| Crystal | Space group | System | Functional | Remark | Result |
|---|---|---|---|---|---|
| chalcopyrite CuBSe$_{2}$ | - | $\mathrm{Hf_{Cu}}$, 1/8 substitution | LDA | doubtful: it includes the strain energy of another functional's geometry | substitution energy 2.67 eV |
| orthorhombic SnCu$_{2}$Te$_{3}$ | No. 44 | - | WC | - | density of states within about 0.2 eV of the Fermi level 0.154 states/eV per atom |